Simulation summary

DFT (r2SCAN) predicts that an O atom (bonded to 1 In and 2 Ga; 3.02 Å from the defect) at an O vacancy holding one H (charge +1; as H on metal; the missing O was bonded to 2 In, 1 Ga and 1 Zn; nearest metals Ga at 1.7 Å, In at 2.1 Å, In at 2.6 Å, Zn at 2.6 Å and Ga at 3.7 Å) in amorphous 1:3:2 indium-gallium-zinc oxide (remark: not checked against measurements; a learned potential made the glass; without the cell's charged background, about 0.2 eV higher per unit of positive charge; with the core hole its sign may differ) has an O 1s binding energy shift in the initial-state approximation, relative to the O mean in the pristine film of 0.24 eV and an initial-state ΔBE(O 1s) vs. the same atom without the defect of 0.08 eV.
DFT (r2SCAN) predicts that an O atom (bonded to 2 In and 2 Zn; 3.30 Å from the defect) at an O vacancy (charge +2; the missing O was bonded to 1 In, 1 Ga and 2 Zn; nearest metals Zn at 2.0 Å, Zn at 2.3 Å, In at 2.6 Å, Ga at 2.6 Å and In at 3.3 Å) in amorphous 3:1:2 indium-gallium-zinc oxide (remark: not checked against measurements; a learned potential made the glass; without the cell's charged background, about 0.2 eV higher per unit of positive charge; with the core hole its sign may differ) has an O 1s binding energy shift in the initial-state approximation, relative to the O mean in the pristine film of 0.11 eV and an initial-state ΔBE(O 1s) vs. the same atom without the defect of 0.17 eV.
DFT (r2SCAN) gives an O atom (bonded to 3 In and 1 Ga; 3.56 Å from the defect) at interstitial H (charge -1; as a hydroxyl; nearest metals In at 2.7 Å, In at 2.7 Å, In at 3.0 Å, In at 3.3 Å and In at 3.5 Å) in amorphous 3:1:1 indium-gallium-zinc oxide (remark: not checked against measurements; a learned potential made the glass; it may ionize in a larger cell; metals trap two of the electrons, and in HSE06 such forms are almost never as stable as charge +1; without the cell's charged background, about 0.2 eV higher per unit of positive charge; with the core hole its sign may differ) an O 1s binding energy shift in the initial-state approximation, relative to the O mean in the pristine film of 0.45 eV and an initial-state ΔBE(O 1s) vs. the same atom without the defect of 0.15 eV.
DFT (r2SCAN) predicts that an O atom (bonded to 2 In, 1 Ga and 1 Zn; 3.83 Å from the defect) at an O vacancy holding one H (charge -1; as H on metal; the missing O was bonded to 2 In and 1 Ga; nearest metals Ga at 1.6 Å, In at 1.9 Å, In at 2.3 Å, In at 3.2 Å and Zn at 3.3 Å) in amorphous In-Ga-Zn oxide (In:Ga:Zn = 1:2:1) (remark: not checked against measurements; a learned potential made the glass; metals trap two of the electrons, and in HSE06 such forms are almost never as stable as charge +1; without the cell's charged background, about 0.2 eV higher per unit of positive charge; with the core hole its sign may differ) has an O 1s binding energy shift in the initial-state approximation, relative to the O mean in the pristine film of -0.01 eV and an initial-state ΔBE(O 1s) vs. the same atom without the defect of -0.05 eV.
DFT (r2SCAN) gives an O atom (neighbours Ga at 1.80 Å (which has 4 O), Ga at 1.83 Å (4 O), In at 2.22 Å (4 O); 3.0 Å from the defect) at an O vacancy (charge 0; the missing O was bonded to 1 In and 3 Ga; nearest metals In at 1.8 Å, Ga at 1.9 Å, Ga at 2.3 Å, Ga at 2.3 Å and Ga at 3.2 Å) in amorphous indium gallium oxide with an atomic In:Ga ratio of 1:2 (remark: not checked against measurements; a learned potential made the glass; with the core hole its sign may differ) an O 1s binding energy shift in the initial-state approximation, relative to the O mean in the pristine film of -0.04 eV and an initial-state ΔBE(O 1s) vs. the same atom without the defect of -0.51 eV.
DFT (r2SCAN) predicts that an O atom (bonded to 1 In, 1 Ga and 1 Zn; 3.96 Å from the defect) at interstitial H (charge +1; as a hydroxyl; nearest metals In at 2.5 Å, Ga at 2.6 Å, Ga at 2.7 Å, Zn at 2.7 Å and In at 3.0 Å) in InGaZnO4 in the amorphous phase (remark: not checked against measurements; a learned potential made the glass; without the cell's charged background, about 0.2 eV higher per unit of positive charge; with the core hole its sign may differ) has an O 1s binding energy shift in the initial-state approximation, relative to the O mean in the pristine film of -0.32 eV and an initial-state ΔBE(O 1s) vs. the same atom without the defect of 0.10 eV.
DFT (r2SCAN) gives an O atom (bonded to 1 Ga and 3 Zn; 3.64 Å from the defect) at interstitial H (charge -1; as H on metal; nearest metals Zn at 1.7 Å, Zn at 2.0 Å, Zn at 2.2 Å, Zn at 3.0 Å and Ga at 3.2 Å) in amorphous Ga-Zn oxide (Ga:Zn = 1:5) (remark: not checked against measurements; a learned potential made the glass; usually not the lowest form at this charge; without the cell's charged background, about 0.2 eV higher per unit of positive charge; with the core hole its sign may differ) an O 1s binding energy shift in the initial-state approximation, relative to the O mean in the pristine film of 0.22 eV and an initial-state ΔBE(O 1s) vs. the same atom without the defect of -0.14 eV.
DFT (r2SCAN) predicts that an O atom (bonded to 1 In and 3 Zn; 2.54 Å from the defect) at interstitial H (charge -1; as H on metal; nearest metals In at 1.9 Å, Zn at 1.9 Å, Zn at 2.4 Å, In at 2.5 Å and Ga at 3.2 Å) in amorphous 5:1:6 indium-gallium-zinc oxide (remark: not checked against measurements; a learned potential made the glass; usually not the lowest form at this charge; without the cell's charged background, about 0.2 eV higher per unit of positive charge; with the core hole its sign may differ) has an O 1s binding energy shift in the initial-state approximation, relative to the O mean in the pristine film of -0.44 eV and an initial-state ΔBE(O 1s) vs. the same atom without the defect of -0.38 eV.